Calculated properties

At the PBEsol on rescaled r2SCAN geometries level, argon trapped by the aluminum vacancy in RhAl (Pm-3m) (Ar coordinated by 8 Rh and 6 Al) (remark: not checked against measurements; the small cell strains the interstitial, raising its energy) shows an interstitial Ar–vacancy binding energy without zero-point correction (positive = attractive) of 6.96 eV and a trapping energy of interstitial argon at the vacancy (positive if trapping is favourable, including r2SCAN zero-point energy) of 6.97 eV.